{"compound": "Na4ZnSb2", "space_group": "R-3m, #166", "method": "PET-MAD-S 1.6+D3(BJ) (machine-learned potential)", "volume [Å3/atom]": 31}
{"compound": "Y2WMoGe2C", "space_group": "Cm", "system": "+3% uniaxial strain along [001]", "method": "PET-OMAD-S (machine-learned potential)", "volume [Å3/atom]": 18}